Computed values

K3ZnF6 (P-1); HSE06; size of the largest magnetic moment inside any zinc atomic sphere 0.33 μ_B; size of the largest magnetic moment inside any fluorine atomic sphere 0.20 μ_B
FePd3Zn2 (P4/mmm, #123); r2SCAN; log-log slope of magnetic moment versus volume 0.28; bulk modulus under hydrostatic loading 165 GPa
TiTa2W (P4/mmm, #123); r2SCAN; elastic tensor component C11 301 GPa; elastic tensor component C12 142 GPa; elastic tensor component C13 152 GPa; elastic tensor component C33 286 GPa; elastic tensor component C44 70.1 GPa; elastic tensor component C66 71.2 GPa
LaY2Cu2 (P4/mbm, #127); r2SCAN; DOS at EF 1.20 per eV per atom
K2CeNpN4 (P2/m, #10); r2SCAN; mean Bader atomic volume of potassium 19.9 Å³; mean Bader atomic volume of cerium 17.5 Å³; mean Bader atomic volume of neptunium 16.0 Å³; mean Bader atomic volume of nitrogen 16.3 Å³
Cu2CdGeTe4 (I-42m, #121); r2SCAN+rVV10; mean Bader atomic volume of copper 16.9 Å³; mean Bader atomic volume of cadmium 24.0 Å³; mean Bader atomic volume of germanium 21.2 Å³; mean Bader atomic volume of tellurium 36.6 Å³
KZn2Br5 (P21/m, #11); r2SCAN+rVV10 shifted to the HSE06 gap; refractive index at 589 nm in a direction 62° from the a axis 1.82; real part of the refractive index for E ∥ b at 589 nm 1.84; n(589 nm) at 24° from c 1.88
Li4CrTaO6 (C2); r2SCAN+U; conduction-band effective mass 2.30 m₀
BaFe2Nb2(PO4)6 (R3); r2SCAN+U; E_f -2.6 eV atom⁻¹
AgPaV2O8 (P-3m1); r2SCAN; E_above_hull 41 meV per atom; cohesive energy 6.03 eV atom⁻¹; crystallographic density Dx 4.92 g/cm3; ΔHf (incl. SOC) -2.594 eV atom⁻¹
CrPaCl6 (C2/m); r2SCAN+U+rVV10; atomic volume 27 Å³ per atom
TlZnInBr4 (P21/m, #11); r2SCAN+rVV10; mean Bader atomic volume of thallium 31.1 Å³; mean Bader atomic volume of zinc 13.1 Å³; mean Bader atomic volume of indium 31.2 Å³; mean Bader atomic volume of bromine 36.3 Å³